DFT results

FeCoNi2B4 (iron cobalt nickel boride) (space group Pmm2, no. 25) (Pmm2 ordering, 20% unlike pairs) was studied in MACE-MPA-0 (machine-learned potential), where its energy relative to the Pmm2 order with 60% unlike pairs equals -11.97 meV/atom.